formula	symmetry	case	method	remark	result	observed
InBP2	#160	(11-20) surface plane, 7.2 Å film	PBE+D3(BJ)	-	computed band gap 0.57 eV	-
YScAl2O6	#155	-	DFT (PBE)	-	formation energy -3.20 eV per atom	-
Ni3Pt5GeSi3	Pm	-	PET-OMat-S (machine-learned potential)	-	elastic Debye temperature 220.6 K	-
ZrTiN2	#166	neutral zirconium vacancy defect, 28-atom cell, from the pure elements	optB88-vdW	doubtful: it includes the strain energy of another functional's geometry	formation energy 2.18 eV	-
Hf3TiTe8	#10	-	optB88-vdW	-	volume 29.9 Å³ per atom	-
half-Heusler ScPdSb	-	-	DFT (PBEsol)	-	volume 20.7 Å³ per atom	-
Hf2Mn	Fd-3m	neutral Hf vacancy (14-fold site), 24-atom cell, Hf-rich	DFT-LDA	doubtful: it includes the strain energy of another functional's geometry	formation energy 3.87 eV	-
Ga4Al2P3N3	#21	-	PET-OMAD-S+D3(BJ) (machine-learned potential)	-	formation energy -0.54 eV per atom	-
PbAs2O6	P-31m	(11-20) surface, 7.5 Å film	HSE06 hybrid DFT	-	electron affinity 3.96 eV	-
Mg2CdZnO4	#6	-	DFT-LDA	-	volume 12.6 Å³ per atom	-
NbMo3Se8	#25	-	PET-OMAD-S (machine-learned potential)	doubtful: it includes the strain energy of another functional's geometry	formation energy -0.76 eV per atom	-
Ru3Co2NiAl6	#164	(10-10) surface plane, 7.1 Å film	DFT (PBEsol)	-	magnetic moment 0.11 μB per atom	-
Ge3Si2C	#44	(1 0 0) surface plane, 7.3 Å film	PW91	doubtful: it includes the strain energy of another functional's geometry	surface energy 1.13 J/m²	-
Hf2ZrSe3Te3	#156	-	r²SCAN+rVV10	-	density of states within about 0.4 eV of the Fermi level 0.175 states/eV per atom	-
Ba2PbAs2	#36	-	DFT (PBEsol)	without LO-TO splitting	highest zone-center phonon 167 cm⁻¹	-
D03 Ta3W	#225	-	DFT (PBE)	-	transverse speed of sound in a polycrystal 2.102 km/s; elastic Debye temperature 270.2 K	-
GeSSe	#156	neutral selenium antisite on the sulfur site (site 1 of 2), 24-atom cell	PBE+D3(BJ)	-	mean outward shift of the defect site's first shell of neighbours 0.024 Å; largest shift of a host atom 0.025 Å	-
NiCu	C2/m	(110) surface, 9.5 Å film	MEAM (force field)	-	surface energy 1.75 J/m²	-
MoTe2	P21/m	sheet, 1 layer	PBE+D3(BJ)	-	density of states within about 0.2 eV of the Fermi level 0.257 states/eV per atom	-
Mg3ZnSe4	#166	-	HSE06@PBE	-	computed widest gap near the Fermi level 1.744 eV; computed gap between filled and empty levels 1.744 eV	-
MgZnO2	#115	neutral zinc vacancy defect, 32-atom cell	DFT-LDA	-	net spin moment of the cell 2 μB; largest spin moment on one atom 0.246 μB	-
FeTeS	#31	(1 0 0) surface plane, 5.4 Å film	DFT (PBEsol)	doubtful	mean distance to the nearest neighbour 2.191 Å; distance between the film's outermost nuclei 3.819 Å; shortest distance between two atoms 2.058 Å	-
Ru2TaNbO8	#71	-	r2SCAN meta-GGA	-	density of states within about 0.4 eV of the Fermi level 0.573 states/eV per atom	-
Hf2Te3S3	-	Zr substituting for Hf (10-fold site) in a sheet, under +1% of biaxial strain in its plane, 12.5% Zr	r²SCAN+D3(BJ)-ATM	doubtful	work function 4.81 eV	-
RuNi2Si6	#139	(1 0 0) surface plane, 3.9 Å film	DFT (PBE)	-	work function 4.48 eV	-
RuNiAl2	#123	(1 1 0) surface plane, 4.2 Å film	DFT (PBE)	-	density of states within about 0.2 eV of the Fermi level 0.841 states/eV per atom	-
In3GaSe2S2	#156	aluminum replacing gallium, under -3% of biaxial strain in the (0001) plane, 1 in 4	PBE0@PBE	-	computed widest gap near the Fermi level 2.671 eV; computed gap between filled and empty levels 2.671 eV	-
hafnium titanate	#11	(0 1 0) surface plane, 7.7 Å film	HSE03	-	computed band gap 5.23 eV	HfTiO4 (orthorhombic, Pbcn): optical gap = 3.42 eV (film, as deposited, indirect allowed transition, XPS Hf:Ti 0.48:0.52, optical absorption)
Sn2S2SeTe	#156	bismuth replacing tin (next to 3 Se and 3 Te), under -0.75% of biaxial strain in the (0001) plane (on the ordered crystal's own axes), 12.5% Bi	r²SCAN+rVV10	-	density of states within about 0.4 eV of the Fermi level 0.271 states/eV per atom	-
rutile GeO2	P42/mnm	(100) surface, 8.9 Å film	PBE0@PBE	-	electron affinity 5.39 eV	-
W4Ta3Mo	#6	-	EAM (force field)	-	volume 16.9 Å³ per atom	-
TaWMoS6	#8	2D sheet, 1 layer	r²SCAN+rVV10	-	cleavage energy 0.39 J/m²	-